DFT results

orthorhombic ordered Cd0.75Zn0.25Te in Pmm2, #25
functional: TASK
hole mass (harmonic mean over directions): 0.267 m_e